DFT results

Within hybrid DFT (HSE06), a Te substitutional on S (next to 2 Cd and 2 Hg) in tetragonal Cd<sub>2</sub>HgZnS<sub>4</sub> in No. 115 (1 in 16) is found to have a calculated largest energy gap near the Fermi level of 1.395 eV and a calculated E<sub>gap</sub> (HOMO-LUMO) of 1.395 eV.
A sheet of monoclinic In<sub>2</sub>Ga<sub>4</sub>Te<sub>3</sub>Se<sub>3</sub> in No. 8 (2 layers) was studied in rev-vdW-DF2, where its direction-averaged hole mass m<sub>h</sub> (harmonic mean) equals 0.876 m₀.
Ba2MoW5Se6 in Pm was studied in optPBE-vdW, where its energy relative to the composition-weighted average of BaMo<sub>3</sub>Se<sub>3</sub> and BaW<sub>3</sub>Se<sub>3</sub> in their P63/m forms equals -0.992 meV atom⁻¹.
a cubic Mg<sub>2</sub>AuAg(1 1 0) slab in No. 225 (18.5 Å film) was studied in HISS, where its average DOS within approximately ±0.2 eV of the Fermi level equals 0.262 states/eV per atom.